Computed values

Calculations on AgBTe2 (space group I-42d, #122) with DFT (r2SCAN) yield a V/N of 24.3 Å³/atom.
With DFT (r2SCAN), we obtain for Ni2SmAs2 (space group I4/mmm, #139) (remark: 4f moments left out) a magnetic moment of 0.00 Bohr magnetons per atom.
With DFT (r2SCAN), we obtain for CoFe4(001) (space group I4/mmm, #139) a specific surface energy of 2.62 J m⁻².
Calculations on Na3VS3O12 (space group R-3, #148) with DFT (r2SCAN) yield a ΔEf of -1.91 eV atom⁻¹.